- tetragonal HfMgLu2N4 (space group No. 139): an optimally tuned hybrid (PBE-based, with a spin-orbit correction) offset of the lowest direct gap above the band gap, calculated with the optimally tuned hybrid 0.00 eV
- (110)-oriented tetragonal Sn2Co surface (space group No. 140): DFT-r2SCAN work function Φ 4.62 eV